Computed values

1. Y3HfAl8 (R3m, #160): r2SCAN partial DOS of Y 4d states at E_F per eV and Y atom 0.64, partial DOS of Hf 5d states at E_F per eV and Hf atom 0.80, partial DOS of Al 3p states at E_F per eV and Al atom 0.15
2. BaMg8Zn4 (I4/mmm, #139): r2SCAN elastic shear modulus 30.1 GPa, Young modulus 73.5 GPa, ν 0.22, theoretical density 3.55 g/cm³, inverse volume compressibility 43.8 GPa, A_U 0.32